Computed values

We ran PBE+U on a (001)-oriented surface of MnO4W in P2/c (7.5 Å thick) and found that its highest spin magnetic moment among all atomic sites is 4.502 Bohr magnetons.
When LiSrTiH$_{6}$ in F$\bar{4}$3m is calculated with revPBE, the highest spin magnetic moment among all atomic sites is 0.655 Bohr magnetons.